Simulation summary

near-interfacial V_O in an amorphous Al2O3/In3GaZn2O8 bilayer, both layers amorphous (depth in a-Al2O3 = 2.2 Å, relative to interface 1) was studied in r2SCAN (remark: one site in one model; one charge is only metastable; a nearby site is lower; a lower state of another sort isn't counted; a lower structure may be missing; the same calculation in HSE06 missed its lab check), where its (+2/+1) charge transition level above the a-In3GaZn2O8 VBM equals 2.31 eV and its (+2/0) charge transition level above the a-In3GaZn2O8 VBM equals 2.04 eV.
near-interfacial V_O in an amorphous HfO2/In3GaZn2O8 bilayer, both layers amorphous (depth in a-HfO2 = 0.1 Å, relative to interface 1) was studied in HSE06 (remark: one site in one model; one charge is only metastable; a lower structure may be missing; this method missed its lab check), where its (+2/0) charge transition level above the a-In3GaZn2O8 VBM equals 3.38 eV.